* two-atom system of uncharged Na and Rh in free space, lowest state found, a positive value means Rh is the positive end of the dipole: scalar-relativistic r²SCAN dipole at 0.2 Å internuclear separation -0.84 D, dipole at 0.25 Å internuclear separation -1.44 D, dipole at 0.3 Å internuclear separation -4.02 D, dipole at 0.35 Å internuclear separation -3.71 D, dipole at 0.4 Å internuclear separation -3.83 D, dipole at 0.45 Å internuclear separation 0.48 D
* gaseous Mo(MeCp)(NO), name: (methylcyclopentadienyl)(nitrosyl)molybdenum: ωB97M-V without VV10//ωB97X-D3(BJ) (remark: a ground state's spin is unsure) dipole moment μ 4.23 D
* two-atom system of uncharged W and Hg in free space, lowest state found, a positive value means Hg is the positive end of the dipole: scalar-relativistic r²SCAN dipole at 1.6 Å internuclear separation 0.09 D, dipole at 1.8 Å internuclear separation 0.95 D, dipole at 2 Å internuclear separation -0.37 D, dipole at 2.2 Å internuclear separation -0.40 D, dipole at 2.4 Å internuclear separation -0.37 D, dipole at 2.6 Å internuclear separation -0.30 D
* gaseous GeEt3, name: triethylgermanium: ωB97M-V without VV10//ωB97X-D3(BJ) dipole moment μ 0.58 D
* gaseous Os(PF3)3: PBE0-D3(BJ) (remark: a ground state's spin is unsure) μ 2.08 D, E$_{HOMO}$ -6.96 eV, calculated ΔE$_{HOMO}$-LUMO 3.43 eV, ZPVE 85.6 kJ/mol, S⦵(298 K) 530 J/(mol K), harmonic wavenumber of the most intense infrared absorption 855 1/cm
* gaseous CuCl(NH2), name: amidochlorocopper: ωB97M-V without VV10//ωB97X-D3(BJ) dipole moment μ 5.30 D
* gaseous WOCl3I: ωB97X-D3(BJ) μ 0.72 D
* an isolated pair of neutral He and N atoms, lowest electronic state found, positive if the N end is positive: scalar-relativistic r²SCAN dipole at 0.25 Å internuclear separation -1.43 D, dipole at 0.3 Å internuclear separation -1.68 D, dipole at 0.35 Å internuclear separation -1.89 D, dipole at 0.4 Å internuclear separation -2.08 D, dipole at 0.45 Å internuclear separation -2.23 D, dipole at 0.5 Å internuclear separation -2.36 D
* gaseous CH, name: methylidyne: ωB97M-V without VV10//ωB97X-D3(BJ) dipole moment μ 1.46 D
* two-atom system of uncharged K and Br in free space, lowest state found, a positive value means Br is the positive end of the dipole: scalar-relativistic r²SCAN dipole at 0.2 Å internuclear separation 0.58 D, dipole at 0.25 Å internuclear separation -1.59 D, dipole at 0.3 Å internuclear separation -2.60 D, dipole at 0.35 Å internuclear separation -2.96 D, dipole at 0.4 Å internuclear separation -3.44 D, dipole at 0.45 Å internuclear separation -0.99 D
* gaseous SiHCl2N(CH3)2: ωB97X-D3(BJ) μ 2.58 D
* gaseous Al(SiF2CH3)(CH3)Cl: ωB97X-D3(BJ) μ 0.70 D
* gaseous CoCp, name: (cyclopentadienyl)cobalt: ωB97M-V without VV10//ωB97X-D3(BJ) dipole moment μ 2.80 D
* gaseous SiCp(NMe2)3: PBE0-D3(BJ) μ 1.22 D, E$_{HOMO}$ -5.74 eV, calculated ΔE$_{HOMO}$-LUMO 5.43 eV, ZPVE 875.3 kJ/mol, S⦵(298 K) 570 J/(mol K), harmonic wavenumber of the most intense infrared absorption 1021 1/cm
* gaseous FeI, name: iron monoiodide: ωB97M-V without VV10//ωB97X-D3(BJ) (remark: a ground state's spin is unsure) dipole moment μ 2.24 D
* gaseous ZnCl2, from the crystal with space group Pna21, 4 formula units per primitive cell: rev-vdW-DF2 μ 0.00 D, lowest harmonic vibrational frequency 107 1/cm
* gaseous Ir(SiH2Cl)(MeCp)Cl: ωB97X-D3(BJ) μ 6.16 D
* gaseous Me2SO2, name: dimethyl sulfone: ωB97M-V without VV10//ωB97X-D3(BJ) dipole moment μ 4.59 D
* two-atom system of uncharged As and Ir in free space, lowest state found, a positive value means Ir is the positive end of the dipole: scalar-relativistic r²SCAN dipole at 0.35 Å internuclear separation -0.68 D, dipole at 0.4 Å internuclear separation 0.71 D, dipole at 0.45 Å internuclear separation -2.32 D, dipole at 0.5 Å internuclear separation -4.50 D, dipole at 0.6 Å internuclear separation -3.74 D, dipole at 0.7 Å internuclear separation -3.04 D
* two-atom system of uncharged Ge and Ir in free space, lowest state found, a positive value means Ir is the positive end of the dipole: scalar-relativistic r²SCAN dipole at 0.8 Å internuclear separation -1.96 D, dipole at 0.9 Å internuclear separation -1.46 D, dipole at 1 Å internuclear separation -0.89 D, dipole at 1.1 Å internuclear separation -2.17 D, dipole at 1.2 Å internuclear separation -1.66 D, dipole at 1.3 Å internuclear separation -1.34 D
* gaseous GaMe2(NHiPr): PBE0-D3(BJ) μ 0.05 D, E$_{HOMO}$ -6.41 eV, calculated ΔE$_{HOMO}$-LUMO 6.04 eV, ZPVE 477.5 kJ/mol, S⦵(298 K) 445 J/(mol K), harmonic wavenumber of the most intense infrared absorption 1201 1/cm
* gaseous [ZrH4]2: PBE0-D3(BJ) μ 5.37 D, E$_{HOMO}$ -7.63 eV, calculated ΔE$_{HOMO}$-LUMO 4.44 eV, ZPVE 136.7 kJ/mol, S⦵(298 K) 333 J/(mol K), harmonic wavenumber of the most intense infrared absorption 1573 1/cm
* an isolated pair of neutral Li and Y atoms, lowest electronic state found, positive if the Y end is positive: scalar-relativistic r²SCAN dipole at 0.8 Å internuclear separation 3.31 D, dipole at 0.9 Å internuclear separation 3.47 D, dipole at 1 Å internuclear separation 3.39 D, dipole at 1.1 Å internuclear separation 3.14 D, dipole at 1.2 Å internuclear separation 2.77 D, dipole at 1.3 Å internuclear separation 2.31 D
* an isolated pair of neutral Cd and Au atoms, lowest electronic state found, positive if the Au end is positive: scalar-relativistic r²SCAN dipole at 1.5 Å internuclear separation -0.26 D, dipole at 1.6 Å internuclear separation -0.39 D, dipole at 1.8 Å internuclear separation -0.60 D, dipole at 2 Å internuclear separation -0.83 D, dipole at 2.2 Å internuclear separation -1.12 D, dipole at 2.4 Å internuclear separation -1.45 D